Computed values

crystal	functional	computed Eg (direct) [eV]	computed band gap with SOC [eV]
langasite-type strontium gallogermanate	HSE06	4.70	4.52